First-principles data

## CdNi2Ga in P4/mmm, on the lattice of MgNi2Ga
r2SCAN+rVV10 results
DOS within ~0.2 eV of E_F: 0.506 states/eV per atom
avg. Fermi velocity v_F: 5.663 10⁵ m/s

## CMgTi3 in Pm-3m
PET-OMAD-S (machine-learned potential) results
formation energy per atom: -0.39 eV atom⁻¹